Calculated properties

MS0 gives AlSBr [C2/m] (remark: doubtful: it includes the strain energy of another functional's geometry) an energy relative to the P21/m structure of -5.86 meV/atom.